{"formula": "α-cristobalite SiO₂(101) with 4.9 single silanols per nm², after adding 2.5 HCl per nm²", "case": "one impact of a neutral 25 eV Ar atom, incident along the normal, aimed at a point 0.1 Å from the highest Si atom, on a line that passes 1.16 Å from H 0.5 Å above the top and 0.81 Å from O 0.1 Å below the top, slab at 0 K", "xc": "r²SCAN molecular dynamics", "remark": "not checked against measurements; a longer run might end differently; one trajectory, not a mean", "number of the slab's bonds left broken between the atoms that remain, after relaxing": 0.00, "number of bonds created between the surviving slab atoms after relaxation": 0.00}